formula; symmetry; case; theory; remark; result
Z phase (NbCrN); -; -; PBEsol+DMFT; -; "largest persistent d-electron local moment in the paramagnet 0.144 μ_B; max. instantaneous d moment 1.912 μ_B"
Zr2RuGa3; P63/mmc; neutral Ru vacancy, 36-atom cell; r2SCAN; -; D(E) averaged from about 0.4 eV below to about 0.4 eV above EF 0.687 states/eV per atom
BeZn6S4Te3; Cm; neutral Te vacancy (next to 2 Be and 2 Zn), 28-atom cell; PBE0-1/3; -; "calculated largest eigenvalue gap in the neighborhood of the Fermi level 2.898 eV; calculated energy of the lowest unoccupied state relative to the highest occupied state 2.898 eV"
tetragonal barium gold germanide (BaAu3Ge); I4mm, #107; (1 0 0) facet, 4.7 Å thick film; AM05; doubtful: it includes the strain energy of another functional's geometry; specific surface energy 0.9 J m-2